DFT results

r2SCAN+rVV10 gives La3AgSnSe7 (space group P63) an average on-site force constant of Ag of 83 N/m, an average on-site force constant of La of 95 N/m, an average on-site force constant of Sn of 203 N/m and an average on-site force constant of Se of 100 N/m. DFT-r2SCAN predicts that brannerite-type zinc metavanadate (space group C2/m) has an average on-site force constant of Zn of 118 N/m, an average on-site force constant of V of 636 N/m and an average on-site force constant of O of 252 N/m. DFT-r2SCAN predicts that copper gallium sulfide (space group Pmn21) has an average on-site force constant of Cu of 68 N/m, an average on-site force constant of Ga of 162 N/m and an average on-site force constant of S of 158 N/m. DFT-r2SCAN predicts that SrCuCrS3 (space group Cmcm) has an average on-site force constant of Sr of 71 N/m, an average on-site force constant of Cu of 88 N/m, an average on-site force constant of Cr of 123 N/m and an average on-site force constant of S of 119 N/m. r2SCAN+rVV10 predicts that La2Bi (space group I4/mmm) has an average on-site force constant of La of 63 N/m and an average on-site force constant of Bi of 82 N/m. r2SCAN+rVV10 gives Sr3In2As4 (space group Pnnm) an average on-site force constant of Sr of 72 N/m, an average on-site force constant of In of 111 N/m and an average on-site force constant of As of 102 N/m. DFT-r2SCAN gives InRhF6 (space group R-3) an average on-site force constant of In of 318 N/m, an average on-site force constant of Rh of 591 N/m and an average on-site force constant of F of 149 N/m. r2SCAN+U gives Bi2FePd3O8 (space group P-1) an average on-site force constant of Bi of 146 N/m, an average on-site force constant of Fe of 213 N/m, an average on-site force constant of Pd of 383 N/m and an average on-site force constant of O of 192 N/m. r2SCAN+U predicts that ferrous sulfate (space group Pnma) has an average on-site force constant of Fe of 153 N/m, an average on-site force constant of S of 1231 N/m and an average on-site force constant of O of 368 N/m. DFT-r2SCAN predicts that ZrNi4P2 (space group P42/mnm) has an average on-site force constant of Zr of 145 N/m, an average on-site force constant of Ni of 158 N/m and an average on-site force constant of P of 207 N/m. DFT-r2SCAN gives chalcopyrite BeSnN2 an average on-site force constant of Be of 174 N/m, an average on-site force constant of Sn of 387 N/m and an average on-site force constant of N of 275 N/m. DFT-r2SCAN gives RuZn3 (space group I4/mmm) an average on-site force constant of Ru of 157 N/m and an average on-site force constant of Zn of 111 N/m.